DFT results

We ran r2SCAN meta-GGA on Ba3Pd2In4 in C2/m and found that its nearest-neighbour bond length d(Pd–In) is 2.78 Å, its nearest-neighbour bond length d(Ba–Pd) is 3.43 Å and its nearest-neighbour bond length d(Ba–In) is 3.48 Å.

When Tl2OsCl6 in C2/m is calculated with r²SCAN+rVV10, the nearest-neighbour bond length d(Os–Cl) is 2.33 Å and the nearest-neighbour bond length d(Tl–Cl) is 3.24 Å.